Simulation summary

With MACE-MPA-0 (machine-learned potential), we obtain for cubic Na4Cl3F (space group No. 221) (remark: doubtful: the cell and its end members may not have kept one structure) an energy of mixing from NaF and NaCl in the Fm-3m structure of 70.06 meV/atom.